Calculated properties

[r2SCAN+rVV10 with HSE06 band edges] BaZrN2(001) on an orthorhombic CsPbBr3(010) substrate: valence band discontinuity ΔE_v (positive if higher in the film) = 0.520 eV, conduction band discontinuity ΔE_c (positive if higher in the film) = 0.836 eV
[r2SCAN+rVV10 with HSE06 band edges] La2O2Te(103) with a MoSi2(110) overlayer, lattice match 4 (remark: this method failed a lab check: a barrier's change between two metals on one substrate): electron Schottky barrier = 1.27 eV, hole Schottky barrier = 1.34 eV
[r2SCAN+rVV10] Bi4Se3(0001) on top of SiSe2(100): shortest interatomic distance across the interface = 3.67 Å, interface dipole (ID) = 0.122 eV
[r2SCAN meta-GGA] W3Mo13 in Amm2: net magnetization = 0.0 μB per atom
[r2SCAN+rVV10] Ag(111) on top of bcc W(111): interface separation energy = 2.80 J/m², shortest interatomic distance across the interface = 2.66 Å, contact potential difference Φ(film) − Φ(substrate) = 0.193 eV
[r2SCAN meta-GGA] a-SiO2/a-HfO2 (oxide layer: 75% Ba + 25% Nd) (remark: a learned potential made the glass): threshold voltage shift = -1.10 V, Δt (thickness added to the stack) = 3.04 Å, energy difference ΔE per cation relative to the parent oxide crystal = -1.17 eV
[r2SCAN+rVV10] YPtSb(110) on top of LaGaO3(100): interface separation energy = 1.44 J/m², shortest interatomic distance across the interface = 2.08 Å, interface dipole (ID) = -0.308 eV
[r2SCAN+rVV10] NiAl(110) on top of BaSiO3(001): shortest interatomic distance across the interface = 1.85 Å, interface dipole (ID) = 2.51 eV
[r2SCAN+rVV10 with HSE06 band edges] GeSe(100) on an Ag2BaS2(0001) substrate: valence band discontinuity ΔE_v (positive if higher in the film) = 0.452 eV, conduction band discontinuity ΔE_c (positive if higher in the film) = -0.203 eV
[r2SCAN+rVV10] BaMg2As2(0001) on top of CaF2(111), lattice match 2: interface separation energy = 0.542 J/m², shortest interatomic distance across the interface = 1.96 Å, interface dipole (ID) = 0.622 eV
[r2SCAN+rVV10] rhombohedral GeTe(11-20) on top of MgGeAs2(001): interface separation energy = 0.892 J/m², shortest interatomic distance across the interface = 2.48 Å, interface dipole (ID) = 0.00397 eV
[HSE06+SOC] ZnSe/Hg0.4375Zn0.5625S on GaAs(001): conduction band discontinuity ΔE_c (positive if higher in the second layer) = -0.892 eV, valence band discontinuity ΔE_v (positive if higher in the first layer) = 0.287 eV, theoretical bandgap of the first layer = 2.32 eV, theoretical bandgap of the second layer = 1.71 eV